First-principles data

trigonal Nd2GeI2 [P-3m1], temperature: 300, mass of: I, mass: 79.9 | Boltzmann equation in r²SCAN+rVV10, with I's mass set to 79.9 | Tr(κ_ph)/3 at T = 300 K from the phonon Boltzmann equation at the r2SCAN level, with one atomic species assigned a different mass: 5.30 W/m-K | phonon thermal conductivity κ_ph in the highest-κ direction at 300 K, from the Boltzmann equation with r2SCAN and a modified mass for one element: 7.46 W/m-K | κ_lat along the lowest-conductivity axis (T = 300 K, BTE, r²SCAN, mass of one atomic species changed): 1.00 W/m-K | r2SCAN-BTE phonon thermal conductivity anisotropy factor (highest/lowest direction) at 300 K after changing the atomic mass of one element: 7.49 | mean phonon thermal conductivity of the isotopically pure crystal at 300 K from the Boltzmann transport equation in r2SCAN, with the mass of one element altered: 5.40 W/m-K | average frequency-normalised phonon broadening at 300 K from Boltzmann transport in r2SCAN with a modified mass for one element: 0.73 %
monoclinic In2Si2O7 [C2/m], temperature: 300, mass of: O, mass: 4.0 | Boltzmann equation in r²SCAN, with O's mass set to 4 | Tr(κ_ph)/3 at T = 300 K from the phonon Boltzmann equation at the r2SCAN level, with one atomic species assigned a different mass: 17.26 W/m-K | phonon thermal conductivity κ_ph in the highest-κ direction at 300 K, from the Boltzmann equation with r2SCAN and a modified mass for one element: 22.04 W/m-K | κ_lat along the lowest-conductivity axis (T = 300 K, BTE, r²SCAN, mass of one atomic species changed): 14.61 W/m-K | r2SCAN-BTE phonon thermal conductivity anisotropy factor (highest/lowest direction) at 300 K after changing the atomic mass of one element: 1.51 | mean phonon thermal conductivity of the isotopically pure crystal at 300 K from the Boltzmann transport equation in r2SCAN, with the mass of one element altered: 17.30 W/m-K | average frequency-normalised phonon broadening at 300 K from Boltzmann transport in r2SCAN with a modified mass for one element: 1.68 %
wurtzite-stannite CdCu2SiS4, temperature: 300, mass of: Cd, mass: 55.9 | Boltzmann equation in r²SCAN, with Cd's mass set to 55.9 | Tr(κ_ph)/3 at T = 300 K from the phonon Boltzmann equation at the r2SCAN level, with one atomic species assigned a different mass: 3.93 W/m-K | phonon thermal conductivity κ_ph in the highest-κ direction at 300 K, from the Boltzmann equation with r2SCAN and a modified mass for one element: 4.36 W/m-K | κ_lat along the lowest-conductivity axis (T = 300 K, BTE, r²SCAN, mass of one atomic species changed): 3.41 W/m-K | r2SCAN-BTE phonon thermal conductivity anisotropy factor (highest/lowest direction) at 300 K after changing the atomic mass of one element: 1.28 | mean phonon thermal conductivity of the isotopically pure crystal at 300 K from the Boltzmann transport equation in r2SCAN, with the mass of one element altered: 3.95 W/m-K | average frequency-normalised phonon broadening at 300 K from Boltzmann transport in r2SCAN with a modified mass for one element: 2.92 %
chalcopyrite BeSiAs2, temperature: 300, mass of: Si, mass: 72.6 | Boltzmann equation in r²SCAN+rVV10, with Si's mass set to 72.6 | Tr(κ_ph)/3 at T = 300 K from the phonon Boltzmann equation at the r2SCAN level, with one atomic species assigned a different mass: 60.48 W/m-K | phonon thermal conductivity κ_ph in the highest-κ direction at 300 K, from the Boltzmann equation with r2SCAN and a modified mass for one element: 60.95 W/m-K | κ_lat along the lowest-conductivity axis (T = 300 K, BTE, r²SCAN, mass of one atomic species changed): 59.53 W/m-K | r2SCAN-BTE phonon thermal conductivity anisotropy factor (highest/lowest direction) at 300 K after changing the atomic mass of one element: 1.02 | mean phonon thermal conductivity of the isotopically pure crystal at 300 K from the Boltzmann transport equation in r2SCAN, with the mass of one element altered: 61.68 W/m-K | average frequency-normalised phonon broadening at 300 K from Boltzmann transport in r2SCAN with a modified mass for one element: 0.25 %
orthorhombic CrSmB4 [Pbam], temperature: 300, mass of: Sm, mass: 24.0 | Boltzmann equation in r²SCAN, with Sm's mass set to 24 (remark: without scattering by electrons or spins; metallic, and in good metals electrons carry most of the heat; the lattice part leaves out scattering by electrons, so may be too high) | Tr(κ_ph)/3 at T = 300 K from the phonon Boltzmann equation at the r2SCAN level, with one atomic species assigned a different mass: 41.86 W/m-K | phonon thermal conductivity κ_ph in the highest-κ direction at 300 K, from the Boltzmann equation with r2SCAN and a modified mass for one element: 52.53 W/m-K | κ_lat along the lowest-conductivity axis (T = 300 K, BTE, r²SCAN, mass of one atomic species changed): 34.16 W/m-K | r2SCAN-BTE phonon thermal conductivity anisotropy factor (highest/lowest direction) at 300 K after changing the atomic mass of one element: 1.54 | mean phonon thermal conductivity of the isotopically pure crystal at 300 K from the Boltzmann transport equation in r2SCAN, with the mass of one element altered: 45.21 W/m-K | BTE-calculated LTC along the a axis at 300 K using r2SCAN with one element assigned a different mass: 38.90 W/m-K
orthorhombic PtSiSb [Pbca], temperature: 300, mass of: Si, mass: 122.0 | Boltzmann equation in r²SCAN, with Si's mass set to 122 | Tr(κ_ph)/3 at T = 300 K from the phonon Boltzmann equation at the r2SCAN level, with one atomic species assigned a different mass: 10.43 W/m-K | phonon thermal conductivity κ_ph in the highest-κ direction at 300 K, from the Boltzmann equation with r2SCAN and a modified mass for one element: 12.62 W/m-K | κ_lat along the lowest-conductivity axis (T = 300 K, BTE, r²SCAN, mass of one atomic species changed): 8.41 W/m-K | r2SCAN-BTE phonon thermal conductivity anisotropy factor (highest/lowest direction) at 300 K after changing the atomic mass of one element: 1.50 | mean phonon thermal conductivity of the isotopically pure crystal at 300 K from the Boltzmann transport equation in r2SCAN, with the mass of one element altered: 10.56 W/m-K | average frequency-normalised phonon broadening at 300 K from Boltzmann transport in r2SCAN with a modified mass for one element: 0.34 %
tetragonal BiAl2Sb [P-4m2], temperature: 300, mass of: Bi, mass: 74.9 | Boltzmann equation in r²SCAN+rVV10, with Bi's mass set to 74.9 | Tr(κ_ph)/3 at T = 300 K from the phonon Boltzmann equation at the r2SCAN level, with one atomic species assigned a different mass: 36.33 W/m-K | phonon thermal conductivity κ_ph in the highest-κ direction at 300 K, from the Boltzmann equation with r2SCAN and a modified mass for one element: 37.80 W/m-K | κ_lat along the lowest-conductivity axis (T = 300 K, BTE, r²SCAN, mass of one atomic species changed): 33.40 W/m-K | r2SCAN-BTE phonon thermal conductivity anisotropy factor (highest/lowest direction) at 300 K after changing the atomic mass of one element: 1.13 | mean phonon thermal conductivity of the isotopically pure crystal at 300 K from the Boltzmann transport equation in r2SCAN, with the mass of one element altered: 36.84 W/m-K | average frequency-normalised phonon broadening at 300 K from Boltzmann transport in r2SCAN with a modified mass for one element: 0.30 %
orthorhombic Hg2MgSe3 [Imm2], temperature: 300, mass of: Se, mass: 32.1 | Boltzmann equation in r²SCAN+rVV10, with Se's mass set to 32.1 | Tr(κ_ph)/3 at T = 300 K from the phonon Boltzmann equation at the r2SCAN level, with one atomic species assigned a different mass: 0.73 W/m-K | phonon thermal conductivity κ_ph in the highest-κ direction at 300 K, from the Boltzmann equation with r2SCAN and a modified mass for one element: 1.32 W/m-K | κ_lat along the lowest-conductivity axis (T = 300 K, BTE, r²SCAN, mass of one atomic species changed): 0.37 W/m-K | r2SCAN-BTE phonon thermal conductivity anisotropy factor (highest/lowest direction) at 300 K after changing the atomic mass of one element: 3.53 | mean phonon thermal conductivity of the isotopically pure crystal at 300 K from the Boltzmann transport equation in r2SCAN, with the mass of one element altered: 0.74 W/m-K | average frequency-normalised phonon broadening at 300 K from Boltzmann transport in r2SCAN with a modified mass for one element: 7.94 %
cubic OsGe [P213], temperature: 300, mass of: Os, mass: 101.1 | Boltzmann equation in r²SCAN, with Os's mass set to 101.1 | Tr(κ_ph)/3 at T = 300 K from the phonon Boltzmann equation at the r2SCAN level, with one atomic species assigned a different mass: 10.87 W/m-K | phonon thermal conductivity κ_ph in the highest-κ direction at 300 K, from the Boltzmann equation with r2SCAN and a modified mass for one element: 10.87 W/m-K | κ_lat along the lowest-conductivity axis (T = 300 K, BTE, r²SCAN, mass of one atomic species changed): 10.87 W/m-K | r2SCAN-BTE phonon thermal conductivity anisotropy factor (highest/lowest direction) at 300 K after changing the atomic mass of one element: 1.00 | mean phonon thermal conductivity of the isotopically pure crystal at 300 K from the Boltzmann transport equation in r2SCAN, with the mass of one element altered: 11.12 W/m-K | average frequency-normalised phonon broadening at 300 K from Boltzmann transport in r2SCAN with a modified mass for one element: 0.70 %
Mg2ZnP2 [P3m1], temperature: 300, mass of: Zn, mass: 24.3 | Boltzmann equation in r²SCAN+rVV10, with Zn's mass set to 24.3 | Tr(κ_ph)/3 at T = 300 K from the phonon Boltzmann equation at the r2SCAN level, with one atomic species assigned a different mass: 2.82 W/m-K | phonon thermal conductivity κ_ph in the highest-κ direction at 300 K, from the Boltzmann equation with r2SCAN and a modified mass for one element: 3.24 W/m-K | κ_lat along the lowest-conductivity axis (T = 300 K, BTE, r²SCAN, mass of one atomic species changed): 1.98 W/m-K | r2SCAN-BTE phonon thermal conductivity anisotropy factor (highest/lowest direction) at 300 K after changing the atomic mass of one element: 1.63 | mean phonon thermal conductivity of the isotopically pure crystal at 300 K from the Boltzmann transport equation in r2SCAN, with the mass of one element altered: 2.84 W/m-K | average frequency-normalised phonon broadening at 300 K from Boltzmann transport in r2SCAN with a modified mass for one element: 3.81 %
monoclinic Cu3PSe2S2 [C2], temperature: 300, mass of: P, mass: 74.9 | Boltzmann equation in r²SCAN, with P's mass set to 74.9 | Tr(κ_ph)/3 at T = 300 K from the phonon Boltzmann equation at the r2SCAN level, with one atomic species assigned a different mass: 3.24 W/m-K | phonon thermal conductivity κ_ph in the highest-κ direction at 300 K, from the Boltzmann equation with r2SCAN and a modified mass for one element: 3.61 W/m-K | κ_lat along the lowest-conductivity axis (T = 300 K, BTE, r²SCAN, mass of one atomic species changed): 2.87 W/m-K | r2SCAN-BTE phonon thermal conductivity anisotropy factor (highest/lowest direction) at 300 K after changing the atomic mass of one element: 1.26 | mean phonon thermal conductivity of the isotopically pure crystal at 300 K from the Boltzmann transport equation in r2SCAN, with the mass of one element altered: 3.25 W/m-K | average frequency-normalised phonon broadening at 300 K from Boltzmann transport in r2SCAN with a modified mass for one element: 4.08 %
CaSn4Te5 [R-3m], temperature: 300, mass of: Ca, mass: 118.7 | Boltzmann equation in r²SCAN+rVV10, with Ca's mass set to 118.7 | Tr(κ_ph)/3 at T = 300 K from the phonon Boltzmann equation at the r2SCAN level, with one atomic species assigned a different mass: 1.27 W/m-K | phonon thermal conductivity κ_ph in the highest-κ direction at 300 K, from the Boltzmann equation with r2SCAN and a modified mass for one element: 1.31 W/m-K | κ_lat along the lowest-conductivity axis (T = 300 K, BTE, r²SCAN, mass of one atomic species changed): 1.19 W/m-K | r2SCAN-BTE phonon thermal conductivity anisotropy factor (highest/lowest direction) at 300 K after changing the atomic mass of one element: 1.10 | mean phonon thermal conductivity of the isotopically pure crystal at 300 K from the Boltzmann transport equation in r2SCAN, with the mass of one element altered: 1.27 W/m-K | average frequency-normalised phonon broadening at 300 K from Boltzmann transport in r2SCAN with a modified mass for one element: 4.63 %
orthorhombic Al2ZnGeN4 [Pmn21], temperature: 300, mass of: Al, mass: 69.0 | Boltzmann equation in r²SCAN, with Al's mass set to 69 | Tr(κ_ph)/3 at T = 300 K from the phonon Boltzmann equation at the r2SCAN level, with one atomic species assigned a different mass: 95.00 W/m-K | phonon thermal conductivity κ_ph in the highest-κ direction at 300 K, from the Boltzmann equation with r2SCAN and a modified mass for one element: 101.88 W/m-K | κ_lat along the lowest-conductivity axis (T = 300 K, BTE, r²SCAN, mass of one atomic species changed): 91.34 W/m-K | r2SCAN-BTE phonon thermal conductivity anisotropy factor (highest/lowest direction) at 300 K after changing the atomic mass of one element: 1.12 | mean phonon thermal conductivity of the isotopically pure crystal at 300 K from the Boltzmann transport equation in r2SCAN, with the mass of one element altered: 101.97 W/m-K | average frequency-normalised phonon broadening at 300 K from Boltzmann transport in r2SCAN with a modified mass for one element: 0.44 %
trigonal Mg2BaSb2 [P-3m1], temperature: 300, mass of: Ba, mass: 24.3 | Boltzmann equation in r²SCAN+rVV10, with Ba's mass set to 24.3 | Tr(κ_ph)/3 at T = 300 K from the phonon Boltzmann equation at the r2SCAN level, with one atomic species assigned a different mass: 6.47 W/m-K | phonon thermal conductivity κ_ph in the highest-κ direction at 300 K, from the Boltzmann equation with r2SCAN and a modified mass for one element: 7.00 W/m-K | κ_lat along the lowest-conductivity axis (T = 300 K, BTE, r²SCAN, mass of one atomic species changed): 5.40 W/m-K | r2SCAN-BTE phonon thermal conductivity anisotropy factor (highest/lowest direction) at 300 K after changing the atomic mass of one element: 1.30 | mean phonon thermal conductivity of the isotopically pure crystal at 300 K from the Boltzmann transport equation in r2SCAN, with the mass of one element altered: 6.57 W/m-K | average frequency-normalised phonon broadening at 300 K from Boltzmann transport in r2SCAN with a modified mass for one element: 1.13 %
chalcopyrite ZnSnP2 [I-42d], temperature: 300, mass of: P, mass: 74.9 | Boltzmann equation in r²SCAN+rVV10, with P's mass set to 74.9 | Tr(κ_ph)/3 at T = 300 K from the phonon Boltzmann equation at the r2SCAN level, with one atomic species assigned a different mass: 23.04 W/m-K | phonon thermal conductivity κ_ph in the highest-κ direction at 300 K, from the Boltzmann equation with r2SCAN and a modified mass for one element: 23.69 W/m-K | κ_lat along the lowest-conductivity axis (T = 300 K, BTE, r²SCAN, mass of one atomic species changed): 22.71 W/m-K | r2SCAN-BTE phonon thermal conductivity anisotropy factor (highest/lowest direction) at 300 K after changing the atomic mass of one element: 1.04 | mean phonon thermal conductivity of the isotopically pure crystal at 300 K from the Boltzmann transport equation in r2SCAN, with the mass of one element altered: 23.83 W/m-K | average frequency-normalised phonon broadening at 300 K from Boltzmann transport in r2SCAN with a modified mass for one element: 0.75 %
tetragonal In3Hg2Ag3Te8 [P-4], temperature: 300, mass of: Hg, mass: 65.4 | Boltzmann equation in r²SCAN+rVV10, with Hg's mass set to 65.4 | Tr(κ_ph)/3 at T = 300 K from the phonon Boltzmann equation at the r2SCAN level, with one atomic species assigned a different mass: 1.03 W/m-K | phonon thermal conductivity κ_ph in the highest-κ direction at 300 K, from the Boltzmann equation with r2SCAN and a modified mass for one element: 1.04 W/m-K | κ_lat along the lowest-conductivity axis (T = 300 K, BTE, r²SCAN, mass of one atomic species changed): 1.02 W/m-K | r2SCAN-BTE phonon thermal conductivity anisotropy factor (highest/lowest direction) at 300 K after changing the atomic mass of one element: 1.02 | mean phonon thermal conductivity of the isotopically pure crystal at 300 K from the Boltzmann transport equation in r2SCAN, with the mass of one element altered: 1.03 W/m-K | average frequency-normalised phonon broadening at 300 K from Boltzmann transport in r2SCAN with a modified mass for one element: 5.62 %
monoclinic Sn2Hg2Sb3P [C2], temperature: 300, mass of: Hg, mass: 112.4 | Boltzmann equation in r²SCAN+rVV10, with Hg's mass set to 112.4 (remark: without scattering by electrons; metallic, and in good metals electrons carry most of the heat; the lattice part leaves out scattering by electrons, so may be too high) | Tr(κ_ph)/3 at T = 300 K from the phonon Boltzmann equation at the r2SCAN level, with one atomic species assigned a different mass: 1.00 W/m-K | phonon thermal conductivity κ_ph in the highest-κ direction at 300 K, from the Boltzmann equation with r2SCAN and a modified mass for one element: 1.05 W/m-K | κ_lat along the lowest-conductivity axis (T = 300 K, BTE, r²SCAN, mass of one atomic species changed): 0.91 W/m-K | r2SCAN-BTE phonon thermal conductivity anisotropy factor (highest/lowest direction) at 300 K after changing the atomic mass of one element: 1.15 | mean phonon thermal conductivity of the isotopically pure crystal at 300 K from the Boltzmann transport equation in r2SCAN, with the mass of one element altered: 1.00 W/m-K | BTE-calculated LTC along the a axis at 300 K using r2SCAN with one element assigned a different mass: 0.99 W/m-K
orthorhombic Al2GaN3 [Cmc21], temperature: 300, mass of: Al, mass: 69.7 | Boltzmann equation in r²SCAN, with Al's mass set to 69.7 | Tr(κ_ph)/3 at T = 300 K from the phonon Boltzmann equation at the r2SCAN level, with one atomic species assigned a different mass: 221.33 W/m-K | phonon thermal conductivity κ_ph in the highest-κ direction at 300 K, from the Boltzmann equation with r2SCAN and a modified mass for one element: 229.52 W/m-K | κ_lat along the lowest-conductivity axis (T = 300 K, BTE, r²SCAN, mass of one atomic species changed): 208.49 W/m-K | r2SCAN-BTE phonon thermal conductivity anisotropy factor (highest/lowest direction) at 300 K after changing the atomic mass of one element: 1.10 | mean phonon thermal conductivity of the isotopically pure crystal at 300 K from the Boltzmann transport equation in r2SCAN, with the mass of one element altered: 245.72 W/m-K | average frequency-normalised phonon broadening at 300 K from Boltzmann transport in r2SCAN with a modified mass for one element: 0.22 %
Ga4SnSb2Te [I-42m], temperature: 300, mass of: Ga, mass: 27.0 | Boltzmann equation in r²SCAN+rVV10, with Ga's mass set to 27 | Tr(κ_ph)/3 at T = 300 K from the phonon Boltzmann equation at the r2SCAN level, with one atomic species assigned a different mass: 21.66 W/m-K | phonon thermal conductivity κ_ph in the highest-κ direction at 300 K, from the Boltzmann equation with r2SCAN and a modified mass for one element: 22.78 W/m-K | κ_lat along the lowest-conductivity axis (T = 300 K, BTE, r²SCAN, mass of one atomic species changed): 19.42 W/m-K | r2SCAN-BTE phonon thermal conductivity anisotropy factor (highest/lowest direction) at 300 K after changing the atomic mass of one element: 1.17 | mean phonon thermal conductivity of the isotopically pure crystal at 300 K from the Boltzmann transport equation in r2SCAN, with the mass of one element altered: 22.57 W/m-K | average frequency-normalised phonon broadening at 300 K from Boltzmann transport in r2SCAN with a modified mass for one element: 0.61 %
orthorhombic Y2BaO4 [Pnma], temperature: 300, mass of: Ba, mass: 87.6 | Boltzmann equation in r²SCAN, with Ba's mass set to 87.6 | Tr(κ_ph)/3 at T = 300 K from the phonon Boltzmann equation at the r2SCAN level, with one atomic species assigned a different mass: 5.98 W/m-K | phonon thermal conductivity κ_ph in the highest-κ direction at 300 K, from the Boltzmann equation with r2SCAN and a modified mass for one element: 9.39 W/m-K | κ_lat along the lowest-conductivity axis (T = 300 K, BTE, r²SCAN, mass of one atomic species changed): 4.05 W/m-K | r2SCAN-BTE phonon thermal conductivity anisotropy factor (highest/lowest direction) at 300 K after changing the atomic mass of one element: 2.32 | mean phonon thermal conductivity of the isotopically pure crystal at 300 K from the Boltzmann transport equation in r2SCAN, with the mass of one element altered: 6.00 W/m-K | average frequency-normalised phonon broadening at 300 K from Boltzmann transport in r2SCAN with a modified mass for one element: 2.08 %
tetragonal BeCdS2 [I-42d], temperature: 300, mass of: Cd, mass: 200.6 | Boltzmann equation in r²SCAN, with Cd's mass set to 200.6 | Tr(κ_ph)/3 at T = 300 K from the phonon Boltzmann equation at the r2SCAN level, with one atomic species assigned a different mass: 7.41 W/m-K | phonon thermal conductivity κ_ph in the highest-κ direction at 300 K, from the Boltzmann equation with r2SCAN and a modified mass for one element: 8.19 W/m-K | κ_lat along the lowest-conductivity axis (T = 300 K, BTE, r²SCAN, mass of one atomic species changed): 5.86 W/m-K | r2SCAN-BTE phonon thermal conductivity anisotropy factor (highest/lowest direction) at 300 K after changing the atomic mass of one element: 1.40 | mean phonon thermal conductivity of the isotopically pure crystal at 300 K from the Boltzmann transport equation in r2SCAN, with the mass of one element altered: 7.67 W/m-K | average frequency-normalised phonon broadening at 300 K from Boltzmann transport in r2SCAN with a modified mass for one element: 1.36 %
orthorhombic InZnAsSe [Pmn21], temperature: 300, mass of: In, mass: 200.0 | Boltzmann equation in r²SCAN, with In's mass set to 200 | Tr(κ_ph)/3 at T = 300 K from the phonon Boltzmann equation at the r2SCAN level, with one atomic species assigned a different mass: 7.65 W/m-K | phonon thermal conductivity κ_ph in the highest-κ direction at 300 K, from the Boltzmann equation with r2SCAN and a modified mass for one element: 8.64 W/m-K | κ_lat along the lowest-conductivity axis (T = 300 K, BTE, r²SCAN, mass of one atomic species changed): 7.13 W/m-K | r2SCAN-BTE phonon thermal conductivity anisotropy factor (highest/lowest direction) at 300 K after changing the atomic mass of one element: 1.21 | mean phonon thermal conductivity of the isotopically pure crystal at 300 K from the Boltzmann transport equation in r2SCAN, with the mass of one element altered: 7.74 W/m-K | average frequency-normalised phonon broadening at 300 K from Boltzmann transport in r2SCAN with a modified mass for one element: 1.18 %
orthorhombic BeB2C2 [Pmmn], temperature: 300, mass of: Be, mass: 24.0 | Boltzmann equation in r²SCAN, with Be's mass set to 24 | Tr(κ_ph)/3 at T = 300 K from the phonon Boltzmann equation at the r2SCAN level, with one atomic species assigned a different mass: 56.58 W/m-K | phonon thermal conductivity κ_ph in the highest-κ direction at 300 K, from the Boltzmann equation with r2SCAN and a modified mass for one element: 73.80 W/m-K | κ_lat along the lowest-conductivity axis (T = 300 K, BTE, r²SCAN, mass of one atomic species changed): 33.03 W/m-K | r2SCAN-BTE phonon thermal conductivity anisotropy factor (highest/lowest direction) at 300 K after changing the atomic mass of one element: 2.23 | mean phonon thermal conductivity of the isotopically pure crystal at 300 K from the Boltzmann transport equation in r2SCAN, with the mass of one element altered: 61.63 W/m-K | average frequency-normalised phonon broadening at 300 K from Boltzmann transport in r2SCAN with a modified mass for one element: 0.60 %
orthorhombic ZnSiN2 [Pna21], temperature: 300, mass of: Si, mass: 72.6 | Boltzmann equation in r²SCAN, with Si's mass set to 72.6 | Tr(κ_ph)/3 at T = 300 K from the phonon Boltzmann equation at the r2SCAN level, with one atomic species assigned a different mass: 58.90 W/m-K | phonon thermal conductivity κ_ph in the highest-κ direction at 300 K, from the Boltzmann equation with r2SCAN and a modified mass for one element: 64.06 W/m-K | κ_lat along the lowest-conductivity axis (T = 300 K, BTE, r²SCAN, mass of one atomic species changed): 54.28 W/m-K | r2SCAN-BTE phonon thermal conductivity anisotropy factor (highest/lowest direction) at 300 K after changing the atomic mass of one element: 1.18 | mean phonon thermal conductivity of the isotopically pure crystal at 300 K from the Boltzmann transport equation in r2SCAN, with the mass of one element altered: 61.64 W/m-K | average frequency-normalised phonon broadening at 300 K from Boltzmann transport in r2SCAN with a modified mass for one element: 0.70 %
monoclinic Ga2O3, temperature: 300, mass of: O, mass: 4.0 | Boltzmann equation in r²SCAN, with O's mass set to 4 | Tr(κ_ph)/3 at T = 300 K from the phonon Boltzmann equation at the r2SCAN level, with one atomic species assigned a different mass: 29.76 W/m-K | phonon thermal conductivity κ_ph in the highest-κ direction at 300 K, from the Boltzmann equation with r2SCAN and a modified mass for one element: 38.21 W/m-K | κ_lat along the lowest-conductivity axis (T = 300 K, BTE, r²SCAN, mass of one atomic species changed): 22.32 W/m-K | r2SCAN-BTE phonon thermal conductivity anisotropy factor (highest/lowest direction) at 300 K after changing the atomic mass of one element: 1.71 | mean phonon thermal conductivity of the isotopically pure crystal at 300 K from the Boltzmann transport equation in r2SCAN, with the mass of one element altered: 30.60 W/m-K | average frequency-normalised phonon broadening at 300 K from Boltzmann transport in r2SCAN with a modified mass for one element: 0.91 %
cubic BeHg3Te4 [P-43m], temperature: 300, mass of: Hg, mass: 112.4 | Boltzmann equation in r²SCAN+rVV10, with Hg's mass set to 112.4 | Tr(κ_ph)/3 at T = 300 K from the phonon Boltzmann equation at the r2SCAN level, with one atomic species assigned a different mass: 0.95 W/m-K | phonon thermal conductivity κ_ph in the highest-κ direction at 300 K, from the Boltzmann equation with r2SCAN and a modified mass for one element: 0.95 W/m-K | κ_lat along the lowest-conductivity axis (T = 300 K, BTE, r²SCAN, mass of one atomic species changed): 0.95 W/m-K | r2SCAN-BTE phonon thermal conductivity anisotropy factor (highest/lowest direction) at 300 K after changing the atomic mass of one element: 1.00 | mean phonon thermal conductivity of the isotopically pure crystal at 300 K from the Boltzmann transport equation in r2SCAN, with the mass of one element altered: 0.96 W/m-K | average frequency-normalised phonon broadening at 300 K from Boltzmann transport in r2SCAN with a modified mass for one element: 7.08 %
Li2SnSeS2 [Cmc21], temperature: 300, mass of: Li, mass: 107.9 | Boltzmann equation in r²SCAN+rVV10, with Li's mass set to 107.9 | Tr(κ_ph)/3 at T = 300 K from the phonon Boltzmann equation at the r2SCAN level, with one atomic species assigned a different mass: 2.70 W/m-K | phonon thermal conductivity κ_ph in the highest-κ direction at 300 K, from the Boltzmann equation with r2SCAN and a modified mass for one element: 2.91 W/m-K | κ_lat along the lowest-conductivity axis (T = 300 K, BTE, r²SCAN, mass of one atomic species changed): 2.59 W/m-K | r2SCAN-BTE phonon thermal conductivity anisotropy factor (highest/lowest direction) at 300 K after changing the atomic mass of one element: 1.12 | mean phonon thermal conductivity of the isotopically pure crystal at 300 K from the Boltzmann transport equation in r2SCAN, with the mass of one element altered: 2.79 W/m-K | average frequency-normalised phonon broadening at 300 K from Boltzmann transport in r2SCAN with a modified mass for one element: 2.30 %
orthorhombic InMg2AgS4 [Pmn21], temperature: 300, mass of: Mg, mass: 63.5 | Boltzmann equation in r²SCAN, with Mg's mass set to 63.5 | Tr(κ_ph)/3 at T = 300 K from the phonon Boltzmann equation at the r2SCAN level, with one atomic species assigned a different mass: 2.94 W/m-K | phonon thermal conductivity κ_ph in the highest-κ direction at 300 K, from the Boltzmann equation with r2SCAN and a modified mass for one element: 3.11 W/m-K | κ_lat along the lowest-conductivity axis (T = 300 K, BTE, r²SCAN, mass of one atomic species changed): 2.60 W/m-K | r2SCAN-BTE phonon thermal conductivity anisotropy factor (highest/lowest direction) at 300 K after changing the atomic mass of one element: 1.19 | mean phonon thermal conductivity of the isotopically pure crystal at 300 K from the Boltzmann transport equation in r2SCAN, with the mass of one element altered: 2.97 W/m-K | average frequency-normalised phonon broadening at 300 K from Boltzmann transport in r2SCAN with a modified mass for one element: 1.71 %
Na2AuSb [Cmcm], temperature: 300, mass of: Au, mass: 50.0 | Boltzmann equation in r²SCAN, with Au's mass set to 50 | Tr(κ_ph)/3 at T = 300 K from the phonon Boltzmann equation at the r2SCAN level, with one atomic species assigned a different mass: 0.96 W/m-K | phonon thermal conductivity κ_ph in the highest-κ direction at 300 K, from the Boltzmann equation with r2SCAN and a modified mass for one element: 1.15 W/m-K | κ_lat along the lowest-conductivity axis (T = 300 K, BTE, r²SCAN, mass of one atomic species changed): 0.80 W/m-K | r2SCAN-BTE phonon thermal conductivity anisotropy factor (highest/lowest direction) at 300 K after changing the atomic mass of one element: 1.44 | mean phonon thermal conductivity of the isotopically pure crystal at 300 K from the Boltzmann transport equation in r2SCAN, with the mass of one element altered: 0.96 W/m-K | average frequency-normalised phonon broadening at 300 K from Boltzmann transport in r2SCAN with a modified mass for one element: 7.08 %
orthorhombic NaGe3P3 [Pmc21], temperature: 300, mass of: P, mass: 74.9 | Boltzmann equation in r²SCAN, with P's mass set to 74.9 | Tr(κ_ph)/3 at T = 300 K from the phonon Boltzmann equation at the r2SCAN level, with one atomic species assigned a different mass: 3.90 W/m-K | phonon thermal conductivity κ_ph in the highest-κ direction at 300 K, from the Boltzmann equation with r2SCAN and a modified mass for one element: 9.18 W/m-K | κ_lat along the lowest-conductivity axis (T = 300 K, BTE, r²SCAN, mass of one atomic species changed): 0.70 W/m-K | r2SCAN-BTE phonon thermal conductivity anisotropy factor (highest/lowest direction) at 300 K after changing the atomic mass of one element: 13.04 | mean phonon thermal conductivity of the isotopically pure crystal at 300 K from the Boltzmann transport equation in r2SCAN, with the mass of one element altered: 4.00 W/m-K | average frequency-normalised phonon broadening at 300 K from Boltzmann transport in r2SCAN with a modified mass for one element: 1.24 %
MgZn3S4 [P-43m], temperature: 300, mass of: Mg, mass: 65.4 | Boltzmann equation in r²SCAN+rVV10, with Mg's mass set to 65.4 | Tr(κ_ph)/3 at T = 300 K from the phonon Boltzmann equation at the r2SCAN level, with one atomic species assigned a different mass: 28.54 W/m-K | phonon thermal conductivity κ_ph in the highest-κ direction at 300 K, from the Boltzmann equation with r2SCAN and a modified mass for one element: 28.54 W/m-K | κ_lat along the lowest-conductivity axis (T = 300 K, BTE, r²SCAN, mass of one atomic species changed): 28.54 W/m-K | r2SCAN-BTE phonon thermal conductivity anisotropy factor (highest/lowest direction) at 300 K after changing the atomic mass of one element: 1.00 | mean phonon thermal conductivity of the isotopically pure crystal at 300 K from the Boltzmann transport equation in r2SCAN, with the mass of one element altered: 31.56 W/m-K | average frequency-normalised phonon broadening at 300 K from Boltzmann transport in r2SCAN with a modified mass for one element: 1.63 %
rhombohedral Mg2TeSe [R3m], temperature: 300, mass of: Mg, mass: 72.0 | Boltzmann equation in r²SCAN+rVV10, with Mg's mass set to 72 | Tr(κ_ph)/3 at T = 300 K from the phonon Boltzmann equation at the r2SCAN level, with one atomic species assigned a different mass: 8.59 W/m-K | phonon thermal conductivity κ_ph in the highest-κ direction at 300 K, from the Boltzmann equation with r2SCAN and a modified mass for one element: 9.13 W/m-K | κ_lat along the lowest-conductivity axis (T = 300 K, BTE, r²SCAN, mass of one atomic species changed): 7.53 W/m-K | r2SCAN-BTE phonon thermal conductivity anisotropy factor (highest/lowest direction) at 300 K after changing the atomic mass of one element: 1.21 | mean phonon thermal conductivity of the isotopically pure crystal at 300 K from the Boltzmann transport equation in r2SCAN, with the mass of one element altered: 8.97 W/m-K | average frequency-normalised phonon broadening at 300 K from Boltzmann transport in r2SCAN with a modified mass for one element: 0.99 %